Simulation summary

- rhombohedral Ti₃W₃Al₂ (R32): PBEsol density of states within about 0.4 eV of the Fermi level 1.049 states/eV per atom
- γ-Nb₄N₃, silver replacing niobium (Ag_Nb) (5-fold site), sublattice concentration 1/20: r²SCAN density of states within about 0.4 eV of the Fermi level 0.390 states/eV per atom
- tetragonal ordered Zn₀.₅Cd₀.₅SnSb₂ (I4̄): PET-MAD-S 1.6 (machine-learned potential) shear modulus (Hill average) 20.67 GPa, Young's modulus (Hill average) 53.33 GPa, highest zone-centre vibration of the computed cell 190.8 cm⁻¹, energy of mixing from ZnSnSb2 and CdSnSb2 in the I-42d structure 5.332 meV/atom, Poisson's ratio (Hill average) 0.290, longitudinal speed of sound in a polycrystal 3.518 km/s
- hexagonal LaRhGa(101̄0) slab (P6̄2m), 6.1 Å thick layer: r²SCAN density of states within about 0.2 eV of the Fermi level 0.649 states/eV per atom
- tetragonal SrCoZnP(101) slab (P4/nmm), 3.5 Å thick layer: r²SCAN spin polarisation near the Fermi level -39.81 %, largest spin moment on one atom 0.600 μB
- hexagonal MnCo₆P₄ (P6̄m2), neutral missing phosphorus atom (V_P) (6-fold site), 33-atom supercell, elemental reference states: PET-OMat-S (machine-learned potential) formation energy 3.07 eV
- cubic Nb₃Mo (Fm3̄m), neutral missing molybdenum atom (V_Mo), 32-atom simulation cell: LDA density of states within about 0.4 eV of the Fermi level 1.144 states/eV per atom
- tetragonal Sc₄ZrNi₅(101) slab (P4/mmm), 9.2 Å thick layer: r²SCAN calculated band gap 0.00 eV
- rhombohedral Hf₄CrN₅ (R3̄m), neutral missing nitrogen atom (V_N) (site 1 of 3), 40-atom simulation cell: r²SCAN density of states within about 0.4 eV of the Fermi level 0.278 states/eV per atom, spin polarisation near the Fermi level -14.32 %, net spin moment of the cell 8.827 μB, largest spin moment on one atom 2.266 μB
- monoclinic Na₂ScSbSe₄ (P2/m), tin replacing antimony (Sn_Sb), sublattice concentration 1/4: r2SCAN+D3(BJ) (remark: doubtful) net spin moment of the cell 0.334 μB, largest spin moment on one atom 0.066 μB
- cubic BaIr₂ (P4₃32), copper replacing iridium (Cu_Ir), sublattice concentration 1/16: r2SCAN+SOC (remark: doubtful: it includes the strain energy of another functional's geometry) substitution energy 1.33 eV
- orthorhombic ordered Cd₀.₅Hg₀.₅S(100) slab (Pna2₁), 3.6 Å thick layer: LDA calculated band gap 1.45 eV
- cubic RhSbS(001) slab (P2₁3), 6.0 Å thick layer: mTASK ionization energy 4.71 eV
- Sr2Ni4GeSi (P-3m1): PBEsol volume 18.3 Å³/atom
- orthorhombic TaCo₂B₄ (Immm), neutral oxygen interstitial (Oᵢ), 35-atom simulation cell: PBEsol density of states within about 0.4 eV of the Fermi level 0.387 states/eV per atom
- orthorhombic SrO₃(010) slab (Aea2), 12.9 Å thick layer: optB88-vdW electron affinity 1.97 eV
- hexagonal Ni₃In, palladium replacing nickel (Pd_Ni), sublattice concentration 1/18: HSE06 (remark: doubtful: the cell isn't fully relaxed) substitution energy -1.43 eV
- cubic Sc₂CrH₆ (Fm3̄m), manganese replacing chromium (Mn_Cr), sublattice concentration 1/4: PBEsol substitution energy -0.44 eV
- tetragonal Ti₂Rh₃(001) slab (I4/mmm), 22.4 Å thick layer: r2SCAN+rVV10 density of states within about 0.2 eV of the Fermi level 0.673 states/eV per atom
- Nb6FeAs2 (P-62m), (10-10) surface, 12.2 Å film: r2SCAN+rVV10 work function 4.22 eV
- tetragonal Li₂MnSnSe₄ (I4̄), neutral missing selenium atom (V_Se), 32-atom simulation cell: r2SCAN+rVV10 net spin moment of the cell 0.000 μB, largest spin moment on one atom 4.434 μB
- triclinic ordered V₂Al₂.₅Ga₀.₅ (P1̄): LDA density of states within about 0.4 eV of the Fermi level 0.521 states/eV per atom
- rhombohedral ordered InP₀.₂₅Sb₀.₇₅(112̄0) slab (R3m), 11.2 Å thick layer: r²SCAN surface energy 0.42 J/m2
- tetragonal RuAl₈(100) slab (I4/mmm), 12.6 Å thick layer: r2SCAN+SOC density of states within about 0.2 eV of the Fermi level 0.372 states/eV per atom